Calculated properties

Formula	Space group	Method	Result
tetragonal AgCmSe2	P-42_1m, No. 113	r²SCAN+rVV10	energy above hull (E_hull) 7 meV atom⁻¹; atomization energy per atom 4.51 eV atom⁻¹; mass density 8.43 g/cm³; total magnetic moment 0.00 μB per formula unit; formation enthalpy with spin-orbit coupling -1.317 eV atom⁻¹
rhombohedral VCaO2	R-3m, No. 166	r²SCAN+U	formation enthalpy -2.71 eV atom⁻¹
rhombohedral NiAgF2	R-3m, No. 166	r²SCAN+U+rVV10	imaginary part of the interband dielectric function at 0.5 eV 0.56; imaginary part of the interband dielectric function at 0.75 eV 3.8; imaginary part of the interband dielectric function at 1 eV 1.8; imaginary part of the interband dielectric function at 1.25 eV 0.81; imaginary part of the interband dielectric function at 1.5 eV 0.47; imaginary part of the interband dielectric function at 2 eV 0.25
orthorhombic ScGd3O6	Cmc2_1, No. 36	r²SCAN	formation enthalpy -3.71 eV atom⁻¹
monoclinic Cu4AgF8	C2/m, No. 12	r²SCAN+U	magnetization M 0.23 μ_B/atom
hexagonal In2CoMg6	P-62m, No. 189	r²SCAN	formation enthalpy -0.02 eV atom⁻¹
rhombohedral ScAlB2O6	R-3, No. 148	HSE06	calculated minimum direct band gap 6.75 eV; calculated fundamental gap including spin–orbit effects 6.44 eV
orthorhombic CuYCaSi3	Fmmm, No. 69	r²SCAN	bulk modulus 89 GPa
C6H4Cl2N2O2	P21/c	HSE06	calculated minimum direct band gap 2.52 eV; calculated fundamental gap including spin–orbit effects 2.49 eV
tetragonal Fe4CuSr10O20	I4/m, No. 87	r²SCAN+U	saturation magnetization 0.38 T; electron spin polarisation at ε_F 100 %
Ce3ZnAlS7	P63	r²SCAN shifted to the HSE06 gap	n_⊥c (λ = 589 nm) 2.35; refractive index for 589 nm light polarised parallel to the c-axis 2.27
Zr6PdC4	Cmcm	r²SCAN	average interband dielectric loss factor ε″ over the 800–2500 nm band 35
Ca2Pd4GeSb3	P-4m2	r²SCAN	Ge quadrupolar coupling magnitude 41.7 MHz; highest ν_NQR(Ge) 6.95 MHz
tetragonal MnLaSiN	P4/nmm, No. 129	r²SCAN	volume dependence of the magnetic moment, ∂ln m/∂ln V 1.99; B 105 GPa
orthorhombic NaLaC2O6	Pmc2_1, No. 26	r²SCAN	avg. Bader vol. (Na) 8.1 Å3; avg. Bader vol. (La) 17.6 Å3; avg. Bader vol. (C) 3.3 Å3; avg. Bader vol. (O) 14.5 Å3
Au8Sn	Immm	r²SCAN	average interband dielectric loss factor ε″ over the 800–2500 nm band 42